Computed values

## otherwise saturated H/Si(001)-(2×1) surface, reaction GeH3SiH3(g) → GeH3* + SiH3* (dissociative adsorption) at the two atoms of one dimer (bare Si and bare Si), 2.36 nm² supercell
r²SCAN+rVV10 results
outward dipole change Δμ per cell (TS − initial surface): -0.02 e Å
Hirshfeld charge at the TS geometry of the Ge atom taking part in the reaction: 0.15 e
Δμz (outward), adsorbed-product state minus pre-step surface: 0.05 e Å

## β-Si3N4(0001) with a mixed termination of 6.0 NH2 nm⁻² and 6.0 NH nm⁻², etch step (*N)2SiF2 + HCl(g) + H2O(g) → (*N)SiClF2 + *NH + H2O(g) (HCl breaking the Si-N back bond, with H2O as the proton's relay; once the site has reacted with 1 HF; the site also has a dative bond to *NH2), 1.50 nm² surface cell
r²SCAN+rVV10 results
Δμ per cell along the outward normal (final minus initial surface, any gaseous product removed): -0.49 e Å

## h-La2O3(0001), bare, etch step *OH + *OH → *O + H2O(g) (H2O forming from OH and a neighbouring OH; once the site has reacted with 2 HCl), 1.20 nm² surface cell
r²SCAN+rVV10 results
remark: other bonds change too
dipole change Δμ per cell along the outward surface normal (TS minus starting surface): -0.04 e Å
top of the slab's occupied states relative to vacuum at the end of the step, with any evolved gas removed: -6.31 eV
slab LUMO energy vs. vacuum after reaction, with any gas-phase product removed: -2.06 eV
Δμ per cell along the outward normal (final minus initial surface, any gaseous product removed): -0.18 e Å

## (110) face of GaAs with no preadsorbed species, etch step (*As)2(*AsCl)GaCl → the surface without it + GaCl(g) (GaCl leaving; once the site has reacted with 1 Cl2), 1.35 nm² surface cell
r²SCAN+rVV10 results
remark: a structure isn't fully relaxed; it's only for a move to another site; the saddle may be that of another motion
dipole change Δμ per cell along the outward surface normal (TS minus starting surface): 0.08 e Å

## hydroxylated monoclinic HfO2(001), with 7.6 bridging OH per nm², reaction O-H* + O-TiCl3* → (O)2TiCl2* + HCl (later ligand exchange; following O-H* + TiCl4 → O-TiCl3* + HCl; the grafted Ti is bonded to two O and one OH of the surface), 1.06 nm² cell
r²SCAN+rVV10 results
reaction-induced change in the cell's outward surface dipole, with any gaseous byproduct removed, relative to the surface before the step: 0.28 e Å

## clean anatase-TiO2(101), reaction Sn(NMe2)4 → Sn(NMe2)3* + NMe2* (dissociative adsorption), 1.16 nm² supercell
r²SCAN+rVV10 results
remark: crowded by its periodic images
outward dipole change Δμ per cell (TS − initial surface): 0.71 e Å

## H-terminated Ge(100)-(2×1) (one H per dimer atom), etch step (*Ge)2(*GeH)GeCl + HCl(g) → (*Ge)(*GeH)GeCl2 + *GeH (HCl breaking the Ge-Ge back bond), 1.28 nm² surface cell
r²SCAN+rVV10 results
dipole change Δμ per cell along the outward surface normal (TS minus starting surface): -0.16 e Å
charge q on the reacting Cl at the TS geometry by Hirshfeld partitioning: -0.25 e
charge q on the reacting H at the TS geometry by Hirshfeld partitioning: -0.04 e
outward dipole moment of the cell with the products adsorbed, relative to the unreacted surface: -0.16 e Å

## Si2N2O (amorphous, surface groups per nm²: 1.7 NH2, 3.4 OH, 3.4 NH), etch step (*N)(*O)2Si(NH2) + HF(g) → (*N)(*O)SiF(NH2) + *OH (HF breaking the Si-O back bond), Si site, starting coordination 2 O (1.63, 1.64 Å) + 2 N (1.71, 1.72 Å), rupture of the 1.63 Å bond, lateral cell area 1.18 nm²
r²SCAN+rVV10 results
remark: its edge-sharing tetrahedra may be unusually reactive; one patch of a glass that a learned potential made; one site of one small amorphous model; the surface is metastable, as it has a lower form
outward dipole moment of the cell with the products adsorbed, relative to the unreacted surface: -0.12 e Å